First-principles data

Calculations on hexagonal ScAg3Al2 [P6_3/mmc, no. 194] with DFT (r2SCAN) yield a CIELAB lightness L* of 77, a CIELAB a* of 3, a b* coordinate in CIELAB colour space of -1 and a C*_ab of 3. With DFT (r2SCAN), we obtain for WRh6Sn [P4/mmm] a CIELAB lightness L* of 86, a CIELAB a* of -2, a b* coordinate in CIELAB colour space of -1 and a C*_ab of 3. With DFT (r2SCAN), we obtain for ScPt5Zn4 [P4/mmm] a CIELAB lightness L* of 81, a CIELAB a* of 2, a b* coordinate in CIELAB colour space of 5 and a C*_ab of 5. With DFT (r2SCAN), we obtain for monoclinic Ta3NbC [C2/m, no. 12] a CIELAB lightness L* of 79, a CIELAB a* of 1, a b* coordinate in CIELAB colour space of 2 and a C*_ab of 2. With DFT (r2SCAN), we obtain for tetragonal Co2Ni3 [I4/mmm, no. 139] a CIELAB lightness L* of 84, a CIELAB a* of 1, a b* coordinate in CIELAB colour space of -1 and a C*_ab of 1. With DFT (r2SCAN), we obtain for Ca3Al2Sn4 [C2/m] a CIELAB lightness L* of 78, a CIELAB a* of 0.00, a b* coordinate in CIELAB colour space of -3 and a C*_ab of 3. Calculations on cubic Fe3Ge [Fm-3m, no. 225] with DFT (r2SCAN) yield a CIELAB lightness L* of 82, a CIELAB a* of -2, a b* coordinate in CIELAB colour space of 9 and a C*_ab of 9. With DFT (r2SCAN), we obtain for tetragonal BaAuIn6 [P4/mmm, no. 123] a CIELAB lightness L* of 83, a CIELAB a* of -1, a b* coordinate in CIELAB colour space of -2 and a C*_ab of 2. With DFT (r2SCAN), we obtain for Ca3La2Rh2 [C2/m] a CIELAB lightness L* of 77, a CIELAB a* of 1, a b* coordinate in CIELAB colour space of 5 and a C*_ab of 5. Calculations on orthorhombic TiV3W4 [Pmmm, no. 47] with DFT (r2SCAN) yield a CIELAB lightness L* of 79, a CIELAB a* of 0.00, a b* coordinate in CIELAB colour space of 2 and a C*_ab of 2. Calculations on orthorhombic Mg2Pd8Sb [Immm, no. 71] with DFT (r2SCAN) yield a CIELAB lightness L* of 81, a CIELAB a* of 1, a b* coordinate in CIELAB colour space of 5 and a C*_ab of 6. With DFT (r2SCAN), we obtain for tetragonal V5GaSi2 [I4/mcm, no. 140] a CIELAB lightness L* of 77, a CIELAB a* of 0.00, a b* coordinate in CIELAB colour space of 1 and a C*_ab of 1. With r²SCAN+rVV10, we obtain for monoclinic LaAc2ThBi4 [P2/m, no. 10] a CIELAB lightness L* of 68, a CIELAB a* of 1, a b* coordinate in CIELAB colour space of -3 and a C*_ab of 3. With DFT (r2SCAN), we obtain for rhombohedral Sc4Ag2ZnIn [R-3m, no. 166] a CIELAB lightness L* of 72, a CIELAB a* of -1, a b* coordinate in CIELAB colour space of 0.00 and a C*_ab of 1. With DFT (r2SCAN), we obtain for orthorhombic LaCu3Zn2 [Cmmm, no. 65] a CIELAB lightness L* of 82, a CIELAB a* of 6, a b* coordinate in CIELAB colour space of 11 and a C*_ab of 12. With DFT (r2SCAN), we obtain for tetragonal Mg3Cu5 [P4/mmm, no. 123] a CIELAB lightness L* of 85, a CIELAB a* of 10, a b* coordinate in CIELAB colour space of -3 and a C*_ab of 10. With DFT (r2SCAN), we obtain for Sc3Pt4Al7 [C2/m] a CIELAB lightness L* of 80, a CIELAB a* of 3, a b* coordinate in CIELAB colour space of 8 and a C*_ab of 8. With r²SCAN+rVV10, we obtain for orthorhombic Ag3Br3F [Cmcm, no. 63] a CIELAB lightness L* of 35, a CIELAB a* of 21, a b* coordinate in CIELAB colour space of 1 and a C*_ab of 21. Calculations on orthorhombic Nb2Pd2Pt [Immm, no. 71] with DFT (r2SCAN) yield a CIELAB lightness L* of 78, a CIELAB a* of 2, a b* coordinate in CIELAB colour space of 1 and a C*_ab of 2. Calculations on tetragonal Ru2Zn2P [P4/mbm, no. 127] with DFT (r2SCAN) yield a CIELAB lightness L* of 73, a CIELAB a* of 6, a b* coordinate in CIELAB colour space of -2 and a C*_ab of 6. Calculations on tetragonal TiWIr6 [P4/mmm, no. 123] with DFT (r2SCAN) yield a CIELAB lightness L* of 84, a CIELAB a* of 0.00, a b* coordinate in CIELAB colour space of -1 and a C*_ab of 1. Calculations on orthorhombic Y2ZnIn3 [Fmmm, no. 69] with DFT (r2SCAN) yield a CIELAB lightness L* of 79, a CIELAB a* of -2, a b* coordinate in CIELAB colour space of 1 and a C*_ab of 2. Calculations on hexagonal LaYPd4Ga2 [P-6m2, no. 187] with DFT (r2SCAN) yield a CIELAB lightness L* of 70, a CIELAB a* of 19, a b* coordinate in CIELAB colour space of 3 and a C*_ab of 19. With DFT (r2SCAN), we obtain for tetragonal Ca4GeAs [P4/mmm, no. 123] a CIELAB lightness L* of 61, a CIELAB a* of -3, a b* coordinate in CIELAB colour space of -2 and a C*_ab of 4. With DFT (r2SCAN), we obtain for Zr8Ga2C3N3 [P-3m1] a CIELAB lightness L* of 79, a CIELAB a* of -2, a b* coordinate in CIELAB colour space of 8 and a C*_ab of 9. Calculations on Cu2HfIn [Fm-3m] with DFT (r2SCAN) yield a CIELAB lightness L* of 73, a CIELAB a* of 7, a b* coordinate in CIELAB colour space of 5 and a C*_ab of 9. Calculations on orthorhombic Ca4Al3Si [Pmm2, no. 25] with DFT (r2SCAN) yield a CIELAB lightness L* of 75, a CIELAB a* of 7, a b* coordinate in CIELAB colour space of 7 and a C*_ab of 10. Calculations on cubic FeCoGaGe [F-43m, no. 216] with DFT (r2SCAN) yield a CIELAB lightness L* of 77, a CIELAB a* of 4, a b* coordinate in CIELAB colour space of 9 and a C*_ab of 10. Calculations on hexagonal La3AuGa3Ge2 [P-62m, no. 189] with DFT (r2SCAN) yield a CIELAB lightness L* of 81, a CIELAB a* of 0.00, a b* coordinate in CIELAB colour space of 2 and a C*_ab of 2. With r²SCAN+rVV10, we obtain for monoclinic Ba6Pt2P [C2/m, no. 12] a CIELAB lightness L* of 58, a CIELAB a* of 7, a b* coordinate in CIELAB colour space of 12 and a C*_ab of 14. With DFT (r2SCAN), we obtain for Ti9GaAl2 [P4/mmm] a CIELAB lightness L* of 80, a CIELAB a* of -2, a b* coordinate in CIELAB colour space of 2 and a C*_ab of 2. With DFT (r2SCAN), we obtain for tetragonal Sn (tin) [I4_1/amd, no. 141] a CIELAB lightness L* of 94, a CIELAB a* of 1, a b* coordinate in CIELAB colour space of -2 and a C*_ab of 2.